Calculated properties

| crystal | symmetry | system | theory | remark | result |
|---|---|---|---|---|---|
| CeCdAsO | P4/nmm | at 300 K | r2SCAN | - | lattice thermal conductivity along the a axis within a single 100 nm grain 2.3 W/(m K); phonon thermal conductivity in the b direction inside one 100 nm grain 2.3 W/(m K); lattice thermal conductivity κL of an individual 100 nm crystallite along the c axis 0.81 W/(m K) |
| Ca2Ti7O16 | R-3 | at 300 K | r2SCAN | - | phononic part of the thermal conductivity 3.1 W/(m K); lattice thermal conductivity κ_pure of isotopically pure material 3.1 W/(m K); lattice thermal conductivity κL for 100 nm grains 2.9 W/(m K); lattice component of thermal diffusivity 1.1 mm²/s; isochoric volumetric heat capacity 2.95 MJ/(m³ K); anharmonic phonon line width in % of frequency (heat-capacity-weighted average) 4.8 |
| Tl2Ni(H2P2O7)2·2H2O | P-1 | - | r²SCAN+U+rVV10 | - | calculated Eg 4.84 eV |
| BaY2O4 | Pnma | - | r2SCAN | - | S11 at 0 K 6.54 1/TPa; S22 at 0 K 4.66 1/TPa; S33 at 0 K 6.38 1/TPa; S12 at 0 K -1.06 1/TPa; S13 at 0 K -2.07 1/TPa; S23 at 0 K -1.52 1/TPa |
| Mo2Te3Se | P-6m2 | at 300 K | r²SCAN+rVV10 | - | phononic part of the thermal conductivity 20 W/(m K); lattice thermal conductivity κ_pure of isotopically pure material 22 W/(m K); lattice thermal conductivity κL for 100 nm grains 9.4 W/(m K); lattice component of thermal diffusivity 13 mm²/s; isochoric volumetric heat capacity 1.60 MJ/(m³ K); anharmonic phonon line width in % of frequency (heat-capacity-weighted average) 0.39 |
| La5Pt2O12 | C2/m | - | r2SCAN | - | averaged La self-IFC 180 N/m; averaged Pt self-IFC 678 N/m; averaged O self-IFC 160 N/m |
| BaMg2(PO4)2 | R-3 | - | r2SCAN | - | wavenumber of the most intense infrared band 963 cm^-1; highest infrared intensity among the vibrational modes 3256 km/mol; total infrared absorption intensity 8054 km/mol; maximum polar LO phonon wavenumber 1172 cm^-1 |
| TiTaO4 | Cmm2 | - | r²SCAN+U | - | net magnetization 0.00 μ_B/atom |
| CuSn(NH3)2(OH)6 | P-1 | - | r²SCAN+rVV10 | - | rms atomic displacement of nitrogen per Cartesian direction at 0 K 0.071 Å; rms atomic displacement of hydrogen per Cartesian direction at 0 K 0.140 Å; rms atomic displacement of copper per Cartesian direction at 0 K 0.048 Å; rms atomic displacement of tin per Cartesian direction at 0 K 0.036 Å; rms atomic displacement of oxygen per Cartesian direction at 0 K 0.065 Å |
| Sc2Rh3Sn2 | R3m | - | r2SCAN | - | heat of formation -0.96 eV/atom |
| Sn2Sb2Te5 | P-3m1 | - | r²SCAN+SOC | The undoped crystal's own electrons and holes change the coefficient by 10 μV/K or more up to 10¹⁹ per cm³ at 300 K, up to 10²⁰ at 600 K and up to 10²⁰ at 900 K, and the second set's often at heavier doping and lower temperature too. Those values hang on the overlap, and on giving electrons and holes the same relaxation time. r2SCAN can close a real gap. HSE06 gives these bands no gap | undoped electrical conductivity over relaxation time at 300 K 7.2 ×10¹⁸ per Ω m s; undoped electrical conductivity over relaxation time at 600 K 14 ×10¹⁸ per Ω m s; undoped electrical conductivity over relaxation time at 900 K 22 ×10¹⁸ per Ω m s |
| MgS | R3m | - | r2SCAN | signs depend on the cell's orientation | nonlinear optical coefficient d31 -0.68 pm/V; nonlinear optical coefficient d22 0.41 pm/V; nonlinear optical coefficient d33 0.25 pm/V |